compound; space group; method; result
monoclinic HgCu2SiTeS3; Cm, monoclinic; DFT (r2SCAN); calculated direct band gap 0.56 eV
tetragonal Al2SbAs; I-42d, tetragonal; hybrid DFT (HSE06); "calculated direct band gap 1.83 eV; calculated band gap with SOC 1.68 eV"
Sr4BiAsO; I4mm; hybrid DFT (HSE06); calculated direct band gap 1.71 eV
CaInI3; Cmcm; hybrid DFT (HSE06); calculated direct band gap 3.69 eV
monoclinic Ag4TeSe2; C2/m, monoclinic; hybrid DFT (HSE06); calculated direct band gap 0.49 eV
ScRhTe; F-43m; hybrid DFT (HSE06); calculated direct band gap 0.99 eV
Ra2CuSeO6; I4/mmm; hybrid DFT (HSE06); "calculated direct band gap 1.88 eV; calculated density 8.47 g cm⁻³; formation energy ΔE_cp relative to the most competing phases 212 meV per atom"
triclinic BeLi4F6; P-1, triclinic; hybrid DFT (HSE06); calculated direct band gap 10.06 eV